PW91 run on Ba2BiNbO6 [P4/mmm], at 8 GPa finished: volume = 15.4 Å³ per atom